{"formula": "gas-phase silylation reaction IrCl(CO)₃ + SiH₂Cl₂ → Ir(SiHCl₂)(CO)₃ + HCl", "xc": "ωB97X-D3(BJ)", "newly formed Ir–Si bond distance in product 1 [Å]": 2.41, "Mayer bond index for the Ir-Si bond formed in the first product": 0.74, "first product's Hirshfeld charge on iridium [e]": -0.10, "H-Cl distance (new bond, second product) [Å]": 1.28, "Mayer bond order of the new H-Cl bond in the second product": 0.99}